RbBeBr3 (#36)
functional: r2SCAN
E_f: -1.64 eV per atom